Formula	Case	Method	β angle [deg]	Cell volume normalized per cation site [Å³]
P21/c ZrO₂ with 6.25% of the cations replaced by Mg and 6.25% by Mo	no applied stress, one SQS realization with cell contents Zr₂₈Mg₂Mo₂O₆₄	r2SCAN+rVV10	99.0	34.60
O-deficient, Ho-doped monoclinic Hf₀.₅Zr₀.₅O₂ (P21/c), 12.5% of cation sites holding Ho and 3.12% of O sites empty for charge neutrality	no applied stress, one SQS realization with cell contents Hf₁₄Zr₁₄Ho₄O₆₂	r2SCAN+rVV10	98.9	35.30
P21/c HfO₂ with 9.38% of the cations replaced by Sc and 9.38% by V	no applied stress, one SQS realization with cell contents Hf₂₆Sc₃V₃O₆₄	r2SCAN+rVV10	98.7	33.92
O-deficient, Li-doped monoclinic Hf₀.₅Zr₀.₅O₂ (P21/c), 6.25% of cation sites holding Li and 4.69% of O sites empty for charge neutrality	no applied stress, one SQS realization with cell contents Hf₁₅Zr₁₅Li₂O₆₁	r2SCAN+rVV10	99.2	34.57